Computed values

Calculations on ScRuAl (Imma) with r2SCAN yield a net magnetic moment μ of 0.00 μ_B/atom. With r2SCAN shifted to the HSE06 gap, we obtain for CdCs$_4$Pb$_2$Zn (C2/m) a principal refractive index at 589 nm (axis inclined 33° to c) of 3.18, a refractive index at 589 nm for light polarized at 34° to a of 4.08 and a refractive index at 589 nm for light polarized along b of 2.66. Calculations on Sc2Ni (P-62m) with r2SCAN yield an average Bader charge of Sc of 1.31 e and an average Bader charge of Ni of -2.62 e. With r2SCAN+rVV10, we obtain for Sb$_4$TeY$_5$ (I4/m) a real dielectric function ε$_1$(633 nm) of 11 and an imaginary part of the dielectric function at 633 nm of 9.8.